DFT results

Q: What does MACE-MPA-0 (machine-learned potential) give for Pt4Pd6LiNi (I4/mmm, no. 139)?
A: The Voigt–Reuss–Hill shear modulus is 58.80 GPa, the Young's modulus (Voigt–Reuss–Hill average) is 158.0 GPa, the stiffness matrix element C11 is 222.2 GPa, the stiffness matrix element C12 is 148.8 GPa, the stiffness matrix element C13 is 145.2 GPa and the stiffness matrix element C33 is 197.6 GPa.

Task: estimate the DFT (PBEsol) result for Na2HgBr4 (Cmmm, no. 65).
Answer: Voigt–Reuss–Hill shear modulus 7.85 GPa, Young's modulus (Voigt–Reuss–Hill average) 19.92 GPa, Poisson's ratio (Voigt–Reuss–Hill average) 0.269, polycrystalline longitudinal sound velocity 2.328 km/s, polycrystalline shear wave velocity 1.308 km/s and θD^el 140.6 K

Task: estimate the PET-OMat-S (machine-learned potential) result for Ta2Nb3W (R-3m).
Answer: Voigt–Reuss–Hill shear modulus 56.12 GPa, Young's modulus (Voigt–Reuss–Hill average) 154.0 GPa, stiffness matrix element C11 260.4 GPa, stiffness matrix element C12 152.2 GPa, stiffness matrix element C13 171.4 GPa and stiffness matrix element C33 296.9 GPa

Q: What does PET-OMat-S (machine-learned potential) give for YTiHfIr2 (I-4m2, no. 119)?
A: The Voigt–Reuss–Hill shear modulus is 31.52 GPa, the Young's modulus (Voigt–Reuss–Hill average) is 87.90 GPa, the stiffness matrix element C11 is 174.1 GPa, the stiffness matrix element C12 is 119.9 GPa, the stiffness matrix element C13 is 117.2 GPa and the stiffness matrix element C33 is 193.0 GPa.